DFT results

compound  space group  functional  remark  result
TlK₂CsCl₄  P2/m  DFT-PBEsol  -  hole eff. mass (directional harmonic avg.) 1.728 m₀; GH 8.41 GPa; modulus of elasticity (Hill average) 21.88 GPa; Poisson's ratio (Voigt–Reuss–Hill average) 0.300; polycrystalline longitudinal sound velocity 2.909 km/s
Zn₄CdS₂Se₃  R3m  DFT-PBEsol  -  hole eff. mass (directional harmonic avg.) 0.255 m₀; GH 26.54 GPa; modulus of elasticity (Hill average) 70.24 GPa; single-crystal elastic constant C11 107.2 GPa; single-crystal elastic constant C12 47.08 GPa
BiTa₂Cs₃O₉  P-3m1  DFT (r2SCAN)  doubtful  hole eff. mass (directional harmonic avg.) 1.433 m₀
Mg₂CaBaSr₂P₂As₂  Cm  r2SCAN+D3(BJ)  -  hole eff. mass (directional harmonic avg.) 0.592 m₀; largest normal-mode wavenumber at the simulation cell's Brillouin-zone center 338.9 cm⁻¹; excess enthalpy over a mechanical mixture of Cmc21 SrCaMgPAs and Cmc21 SrBaMgPAs 17.97 meV atom⁻¹
AlSc₂N₃  Pmmn  LMBJ  -  hole eff. mass (directional harmonic avg.) 0.448 m₀
Pb₄MgS₄Se  C2/m  DFT-PBEsol  -  hole eff. mass (directional harmonic avg.) 0.197 m₀; GH 29.70 GPa; modulus of elasticity (Hill average) 75.24 GPa; Poisson's ratio (Voigt–Reuss–Hill average) 0.267; polycrystalline longitudinal sound velocity 3.617 km/s; transverse acoustic velocity vT in polycrystalline form 2.040 km/s
AuAg₃CsRbSb₂  Cm  optB86b-vdW  -  hole eff. mass (directional harmonic avg.) 0.310 m₀
AlInSe₂  C2/c  DFT (r2SCAN)  -  hole eff. mass (directional harmonic avg.) 0.477 m₀; largest normal-mode wavenumber at the simulation cell's Brillouin-zone center 422.6 cm⁻¹
Zn₇Se₄S₂Te  Cm  DFT (r2SCAN)  -  hole eff. mass (directional harmonic avg.) 0.372 m₀; largest normal-mode wavenumber at the simulation cell's Brillouin-zone center 320.9 cm⁻¹; excess enthalpy over a mechanical mixture of Imm2 Zn₇Se₆Te and Imm2 Zn₇S₆Te 3.399 meV atom⁻¹
Cd₃BeS₂Se₂  R3m  DFT (r2SCAN)  -  hole eff. mass (directional harmonic avg.) 0.407 m₀
AlMg₂CuTe₄  I-42m  DFT-PBEsol  -  hole eff. mass (directional harmonic avg.) 0.433 m₀; GH 16.17 GPa; modulus of elasticity (Hill average) 43.33 GPa; single-crystal elastic constant C11 57.79 GPa; single-crystal elastic constant C12 38.19 GPa; single-crystal elastic constant C13 37.92 GPa
Sc₂O₂Se  P-3m1  DFT (r2SCAN)  -  hole eff. mass (directional harmonic avg.) 0.498 m₀
BiNa₃S₄  I-43m  DFT (r2SCAN)  -  hole eff. mass (directional harmonic avg.) 0.996 m₀
AlGaB₃N₅  R3m  mBJ  -  hole eff. mass (directional harmonic avg.) 1.034 m₀
B₄AsP₃  Cm  DFT-PBEsol  -  hole eff. mass (directional harmonic avg.) 0.350 m₀; GH 154.2 GPa; modulus of elasticity (Hill average) 351.3 GPa; largest normal-mode wavenumber at the simulation cell's Brillouin-zone center 785.0 cm⁻¹; excess enthalpy over a mechanical mixture of P63mc BAs and P63mc BP 12.25 meV atom⁻¹; Poisson's ratio (Voigt–Reuss–Hill average) 0.140
CsMgAuTe2  Cmme  DFT (r2SCAN)  doubtful  hole eff. mass (directional harmonic avg.) 0.684 m₀
MgCdZnSe3  P1  r2SCAN+rVV10  -  hole eff. mass (directional harmonic avg.) 0.362 m₀; excess enthalpy over a mechanical mixture of Cc Mg₂ZnSe₃ and Cc Cd₂ZnSe₃ 0.358 meV atom⁻¹
Sn₂Mg₂SSe₃  Pmm2  DFT (r2SCAN)  -  hole eff. mass (directional harmonic avg.) 0.279 m₀
Lu2WO6  I-42m  DFT-PBEsol  doubtful  hole eff. mass (directional harmonic avg.) 2.021 m₀
ZnCd₃Mg₂Te₆  P-4m2  DFT-PBEsol  -  hole eff. mass (directional harmonic avg.) 0.249 m₀; GH 14.17 GPa; modulus of elasticity (Hill average) 38.09 GPa; single-crystal elastic constant C11 63.86 GPa; single-crystal elastic constant C12 23.45 GPa
Li₂B₂STe₂Se  C2  DFT (r2SCAN)  -  hole eff. mass (directional harmonic avg.) 0.357 m₀
PbCd₂S₂Se  P1  DFT (r2SCAN)  -  hole eff. mass (directional harmonic avg.) 0.441 m₀
Al2TeSe4  I4/m  DFT-PBEsol  -  hole eff. mass (directional harmonic avg.) 0.867 m₀; GH 21.90 GPa; modulus of elasticity (Hill average) 50.29 GPa; single-crystal elastic constant C11 51.24 GPa; single-crystal elastic constant C12 -4.56 GPa
BiAgK₂Rb₃Sb  R3m  DFT-PBEsol  doubtful  hole eff. mass (directional harmonic avg.) 0.872 m₀